crystal, symmetry, method, result
monoclinic K3SmHo2Te6, "C2/m, no. 12", r²SCAN+rVV10, electron effective mass me* along the b direction 0.41 m_0; electron effective mass along a 0.41 m_0; electron effective mass perpendicular to the ab plane 0.73 m_0
tetragonal HfTa3Mn4, "P4/mmm, no. 123", r2SCAN, nearest-neighbour bond length d(Ta–Mn) 2.61 angstrom; nearest-neighbour bond length d(Hf–Mn) 2.72 angstrom